Computed values

[PBEsol] Co2NiAl (P4/mmm): DOS near E_F (about ±0.4 eV) = 1.181 states/eV per atom, spin polarisation near the Fermi level = -61.70 %, highest spin moment of any atom = 1.337 Bohr magnetons